Simulation summary

1. reduced-density amorphous InGaZnO₄ (ρ = 5.24 g cm⁻³), Zn atom (bonded to 4 O; 2.98 Å from the defect) at an O vacancy holding one H (charge +1; as H on metal; the missing O was bonded to 1 In, 1 Ga and 1 Zn; nearest metals Zn at 1.8 Å, In at 2.0 Å, Ga at 2.8 Å, Zn at 3.0 Å and Zn at 3.3 Å): HSE06 on r2SCAN geometries (remark: such values missed their lab check; a learned potential made the glass; the structure isn't a minimum in HSE06) electric quadrupole interaction constant C_Q(⁶⁷Zn) -19.6 MHz